[r2SCAN+U] CeV2O7 in Pa-3, element: O: energy of a vacancy of O in a face = 2.86 eV